DFT-PBEsol run on Cu₂MnSn (Ama2), +1.5% uniaxial deformation along [100], cell otherwise fixed (remark: not the ground state) finished: mean nearest-neighbour distance = 2.607 angstrom, smallest first-neighbour distance of copper = 2.550 angstrom, maximum first-shell Cu–neighbour separation r_max = 2.930 angstrom
r²SCAN+rVV10 run on Hf₂ZrSnO₈ (I-42m) finished: calculated minimum vertical band gap = 4.542 eV
SevenNet-0 (machine-learned potential) run on Pb₂SbNbO₆ (Amm2), +0.8% (001) biaxial strain finished: strain energy per atom = 1.186 meV per atom, avg. in-plane stress (+ = tension) = 1.410 GPa
PET-OMat-S (machine-learned potential) run on Na3Hg (I4/mmm) finished: formation energy per atom = -0.16 eV/atom; vs measured: Na3Hg (phase not stated): formation enthalpy = -11.1 kcal/mol
LAK run on KMoTl2F6 (Fm-3m) finished: max. atomic spin moment ms = 2.596 Bohr magnetons
PET-OMat-S (machine-learned potential) run on Pt₂Pd₄Ge₂Si (Pm) finished: G_VRH = 41.06 GPa, VRH-averaged elastic modulus E = 113.7 GPa
DFT (r2SCAN) run on ZrFe₆Ge₆ (P6/mmm), spin-restricted finished: energy difference E − E(FM start) = 658.1 meV per Fe atom
DFT-PBE run on ordered Ge₀.₂₅Si₀.₇₅ (P-4m2), +3% (100) biaxial strain finished: strain energy per atom = 21.45 meV per atom, avg. in-plane stress (+ = tension) = 5.171 GPa
DFT-PBEsol run on antimony pentasulfide (C2/m) finished: D(E) averaged from about 0.2 eV below to about 0.2 eV above EF = 0.293 states/eV per atom
DFT-PBE run on GeSi3O8 (P-4), +2.4% biaxial strain in the (001) plane, other dimensions held (remark: doubtful) finished: harmonic mean of the directional hole effective masses = 3.907 m₀
PET-OMat-S+D3(BJ) (machine-learned potential) run on SnSSe (P6₃mc), +0.8% (0001) biaxial strain finished: cell volume per atom = 24.4 Å^3/atom
WC run on TiO2 (Fm-3m), on the lattice of ZrO2 finished: electron band mass = 0.88 m₀; vs measured: unstrained TiO2 (anatase, I41/amd): electron mass = 1 m_e (single crystal)